Calculated properties

Crystal; Space group; Functional; Remark; Formation enthalpy [eV atom⁻¹]
KSc2NbO6; R3; DFT (PBEsol); -; -3.06
LaO6Sn2Ta; R-3; DFT (PBEsol); -; -2.38
AgCuMg3Y3Zn; P-6; DFT (PBEsol); -; -0.26
Ga7P5Sb2; R3m; r2SCAN meta-GGA; -; -0.36
AlB4P5; Imm2; r2SCAN meta-GGA; -; -0.38
AgMn2Ta3; P4/mmm; HSE06 hybrid DFT; -; 0.47
Ba8Cd3Cu3Zn2; P1; DFT-LDA; doubtful: it includes the strain energy of another functional's geometry; 0.03
AlNbZn2; P4/mmm; PET-MAD-S 1.6 (machine-learned potential); -; -0.34
Mo3S3Se5V; P3m1; rev-vdW-DF2; -; -0.81
Mo3ReSe4Te4; Pm; r²SCAN+rVV10; -; -0.37
Mo2Nb2S7Se; P3m1; r²SCAN+rVV10; doubtful: it includes the strain energy of another functional's geometry; -1.10
MnO8V3; Cm; HSE06 hybrid DFT; doubtful: it includes the strain energy of another functional's geometry; -2.37